Simulation summary

We ran Boltzmann equation in the hybrid HSE06 on double perovskite Ca2ScSbO6 (temperature: 300) and found that its average κ_L at room temperature (HSE06, BTE) is 6.70 W/(m K), its HSE06-BTE phonon thermal conductivity at room temperature, minimised over all directions is 6.48 W/(m K), its ratio of maximum to minimum directional lattice thermal conductivity at room temperature from the Boltzmann transport equation with HSE06 is 1.09, its average phonon broadening relative to mode frequency at room temperature from the BTE with the HSE06 hybrid functional is 1.89 % and its coherence (tunnelling) conductivity normalised to total κ_L at room temperature (HSE06 + BTE) is 8.08 %.